Computed values

Nd2IrAg (space group P21/m)
functional: r2SCAN
formation energy: -0.6 eV per atom

Y₃IrPd₃(145̄0) slab (space group R3̄, #148)
functional: r2SCAN
work function: 3.6 eV

RhO2 (space group Pnma)
functional: r2SCAN+rVV10
max. atomic moment: 0.29 Bohr magnetons
saturation magnetic polarisation Js: 0.00 T
absolute spin polarisation at the Fermi level: 0.00 %
energy advantage of parallel spin alignment over the best alternative arrangement: -12.7 meV per magnetic atom

In₄TiO₈ (space group R3, #146)
functional: r2SCAN
formation energy: -2.1 eV per atom

CuHgBe₂GaTe₅ (space group C222₁, #20), Hᵢ center
functional: the study of a defect in HSE06 (with r2SCAN+rVV10's lattice and size correction)
HSE06 donor charge transition level below the conduction band minimum: 1.09 eV
HSE06 acceptor ionisation energy of the defect, measured from the top of the valence band: 0.37 eV
HSE06 energy separation between the deepest defect level and the nearest band edge: 0.37 eV
HSE06 defect formation energy of interstitial hydrogen in the +1 charge state (Fermi level at the VBM, H₂ gas reservoir): 1.48 eV

Na₆Li₁₆Au₇ (space group Fm3̄m, #225)
functional: r2SCAN
shear elastic modulus: 15 GPa
Young's modulus E: 38 GPa

Ba₃FeW₂O₁₂ (space group C2/c, #15), element: O
functional: r2SCAN+U
formation energy of a surface O vacancy: 0.53 eV

Ac4CdP4Te (space group P3m1)
functional: r2SCAN
volume: 32 Å³/atom

Ba5Sc2Sn2O11F2 (space group I4/mmm)
functional: r2SCAN
shear elastic modulus: 61 GPa
Young's modulus E: 157 GPa

Sr₂MnO₃ (space group Pnma, #62)
functional: r2SCAN+U
bulk modulus B: 83 GPa

PrRhGe₂(131) slab (space group Cmcm, #63)
functional: r2SCAN
r2SCAN molecular adsorption energy of CH₄: -0.23 eV

Ag2TiS3 (space group Cmce)
functional: evGW0 from r2SCAN
smallest direct gap from eigenvalue self-consistent GW0: 1.32 eV

Ge₃Si (space group P4̄m2, #115)
functional: r2SCAN+rVV10
shear elastic modulus: 60 GPa
Young's modulus E: 143 GPa

YGa2Al (space group P-3m1)
functional: r2SCAN
density: 5.53 g cm⁻³
energy above the convex hull of competing phases: 78 meV/atom
cohesive energy Ec: 3.85 eV per atom
electronic DOS g(EF): 0.42 per eV per atom

SrLaPTe (space group Pmmn, #59)
functional: HSE06+D3
volume: 30 Å³/atom

WAlGe (space group Fdd2, #43)
functional: r2SCAN
bulk modulus B: 189 GPa

ZnInGaON₂ (space group Cc, #9)
functional: r2SCAN
net spin moment: 0.0 μ_B/atom

Sr₂Zr₅N₈(010) slab (space group Cm, #8)
functional: r2SCAN
surface energy: 1.9 J/m²

Ca2NiSi3 (space group Fddd), (012) surface, no spin
functional: r2SCAN
work function: 3.0 eV

NdVO₄ (space group P2₁/c, #14)
functional: r2SCAN
stabilisation energy of the self-trapped hole relative to the delocalised hole: 0.48 eV
self-trapped hole (STH) level above Ev: 1.18 eV

RbKBi(BO₃)(CO₃) (space group R3̄m, #166), (0001) slab, against: Si
functional: band alignment (HSE06, as a correction to r2SCAN+rVV10)
HSE06 conduction band offset at the most stable surface relative to Si: 4.56 eV
HSE06 hole injection barrier from silicon at the most stable surface: -1.02 eV
minimum band offset relative to silicon (HSE06): -1.02 eV

MgAlAsTe (space group Pca21), Si on As's site
functional: r2SCAN+rVV10, against HSE06's band edges
donor ionisation energy (EC − ED): 2.41 eV
silicon acceptor ionization energy: 0.96 eV
trap depth of the deepest defect level, relative to the nearest band edge: 0.96 eV

Fe₂TiO₄ (space group C2/m, #12)
functional: r2SCAN+U
density: 4.76 g cm⁻³
energy above the convex hull of competing phases: 11 meV/atom
experiment: Fe2TiO4 (ulvöspinel, Fd-3m): density 4.78 g/cm³

YF₃(101̄0) slab (space group P3̄c1, #165)
functional: r2SCAN
surface energy: 0.8 J/m²

Zn2BeS3 (space group Cmc21)
functional: r2SCAN
bulk modulus B: 83 GPa

Cs3MgI5 (space group I4/mcm)
functional: HSE06
theoretical lowest direct bandgap: 4.65 eV

SrBe₄SnO₇ (space group P6₃mc, #186)
functional: r2SCAN+rVV10
density: 4.97 g cm⁻³
energy above the convex hull of competing phases: -33 meV/atom
cohesive energy Ec: 6.03 eV per atom

Co2TaGe (space group I4/mmm)
functional: r2SCAN
formation energy: -0.2 eV per atom

MgAl₂GeSb₄ (space group I4̄2m, #121)
functional: HSE06 with spin-orbit coupling
theoretical band gap: 0.9 eV

RbKNa₂Bi₂Si₂O₇(CO₃)₂ (space group P1̄, #2)
functional: r2SCAN+rVV10
electron effective mass: 1.10 m_e

CaRh2Sn (space group Fm-3m)
functional: r2SCAN
density: 8.67 g cm⁻³
energy above the convex hull of competing phases: 27 meV/atom
cohesive energy Ec: 4.62 eV per atom
electronic DOS g(EF): 0.30 per eV per atom

Y₃Pt(010) slab (space group Pnma, #62)
functional: r2SCAN
r2SCAN molecular adsorption energy of CH₄: -0.15 eV